Calculated properties

compound	symmetry	theory	magnetic moment [μB per atom]
platinum silicide (Pt₃Si)	I4/mcm, tetragonal	r²SCAN	0.00